Simulation summary

AlB2-type HfB2 was studied in GGA-PBEsol, where its density of states N(E) averaged over approximately EF ± 0.4 eV equals 0.092 states/eV per atom, its G_VRH equals 256.9 GPa, its Hill-averaged Young's modulus equals 583.0 GPa, its elastic tensor component C11 equals 628.8 GPa, its elastic tensor component C12 equals 64.74 GPa and its elastic tensor component C13 equals 134.3 GPa. Measurements on HfB2 (P6/mmm) find a shear modulus of 236 GPa (hexagonal, average shear modulus) and a Young's modulus of 480 GPa (hexagonal).